Simulation summary

tetragonal La4Sn2O in #139 | r2SCAN meta-GGA | frequency-pressure slope of the highest phonon mode: 11.4 cm-1/GPa | −d ln ω_max/d ln V: 1.97 | lowest mode gamma of vibrations at 50 cm-1 or higher: -1.3 | bulk modulus B: 61 GPa
Sr6HfO8 in Fm-3m | r2SCAN meta-GGA | frequency-pressure slope of the highest phonon mode: 3.4 cm-1/GPa | −d ln ω_max/d ln V: 0.55 | lowest mode gamma of vibrations at 50 cm-1 or higher: 0.55 | bulk modulus B: 94 GPa
antiperovskite tetramanganese nitride | r2SCAN meta-GGA | frequency-pressure slope of the highest phonon mode: 7.6 cm-1/GPa | −d ln ω_max/d ln V: 1.64 | lowest mode gamma of vibrations at 50 cm-1 or higher: 0.36 | bulk modulus B: 129 GPa
wurtzite aluminum antimonide in #186 | r²SCAN+rVV10 | frequency-pressure slope of the highest phonon mode: 6.7 cm-1/GPa | −d ln ω_max/d ln V: 1.17 | lowest mode gamma of vibrations at 50 cm-1 or higher: 0.9 | bulk modulus B: 57 GPa [experimental value: AlSb (sphalerite, F-43m): bulk modulus 59.3 GPa (300 K, from elastic constants, ultrasonic wave propagation)]
tetragonal LaNiSi in #109 | r2SCAN meta-GGA | frequency-pressure slope of the highest phonon mode: 6.8 cm-1/GPa | −d ln ω_max/d ln V: 2.19 | lowest mode gamma of vibrations at 50 cm-1 or higher: 1.01 | bulk modulus B: 97 GPa
orthorhombic Sc4As3Te in #65 | r2SCAN meta-GGA | frequency-pressure slope of the highest phonon mode: 4.0 cm-1/GPa | −d ln ω_max/d ln V: 1.23 | lowest mode gamma of vibrations at 50 cm-1 or higher: 0.4 | bulk modulus B: 86 GPa
hexagonal ScMn6Ge6 in #191 | r2SCAN meta-GGA | frequency-pressure slope of the highest phonon mode: 5.0 cm-1/GPa | −d ln ω_max/d ln V: 2.04 | lowest mode gamma of vibrations at 50 cm-1 or higher: 0.91 | bulk modulus B: 139 GPa
EuFe4Al8 in I4/mmm | r2SCAN meta-GGA | frequency-pressure slope of the highest phonon mode: 5.8 cm-1/GPa | −d ln ω_max/d ln V: 1.62 | lowest mode gamma of vibrations at 50 cm-1 or higher: 0.78 | bulk modulus B: 103 GPa